formula	case	method	remark	ΔE vs. wurtzite (B4) [meV per formula unit]
sphalerite-structure Al0.67Sc0.33N:In (4.17 at.% of cations)	σ = 0, single SQS configuration, Al30Sc16In2N48	HSE06 on r2SCAN+rVV10 geometries	not checked against measurements	103.5